| formula | system | theory | remark | length of the breaking Ir-C bond in the transition state [angstrom] | magnitude of the imaginary vibrational wavenumber at the saddle point, slab kept rigid [1/cm] | q_Bader(ads) at the TS [e] | ΔZPE‡ (forward) [eV] |
|---|---|---|---|---|---|---|---|
| reaction Ir(C2H4)2(Cp)* → Ir(C2H4)(Cp)* + C2H4* on Ir(211) precovered with 4.4 CO per nm² | surface cell area 1.82 nm² | rev-vdW-DF2 | the barrier may be far too high, as the path may not begin at the reactant's lowest pose | 2.48 | 147 | -0.03 | 0.09 |